Calculations on NiAs-type niobium(II) sulfide with r²SCAN yield a square root of the Fermi-surface average of v_F² of 5.87 10⁵ m/s and a maximum-to-minimum plasma frequency ratio of 1.04.